r2SCAN+rVV10 predicts that polar o-Hf0.5Zr0.5O2 with 6.25% of the cations replaced by Pr and 1.56% of the O sites left vacant as compensation (stress-free, Hf15Zr15Pr2O63 SQS supercell, one configuration) has an effective coordination number (ECN) of Pr of 6.5, a mean bond length around Pr of 2.363 angstrom, an effective coordination number (ECN) of Hf of 6.7, a mean bond length around Hf of 2.132 angstrom, an effective coordination number (ECN) of Zr of 6.5 and a mean bond length around Zr of 2.141 angstrom.